First-principles data

At the HSE06 hybrid DFT level, vacant O site near the boundary between non-crystalline SiO2 and non-crystalline InGaZnO4 (4.2 Å deep in the a-InGaZnO4 layer measured from interface 1, bonded to 1 Ga and 2 In) (remark: one site in one model; one charge is only metastable; the glass itself may hold the carrier; a nearby site is lower; a lower state of another sort isn't counted; a lower structure may be missing; this method missed its lab check; includes rebonding) shows an ε_vert(+1→+2) − E_VBM(a-InGaZnO4) of 1.58 eV, an E_relax after vertical transition (+1 → +2) of 1.21 eV and a total mass-weighted displacement, +2/+1 of 14.0 amu^½ Å.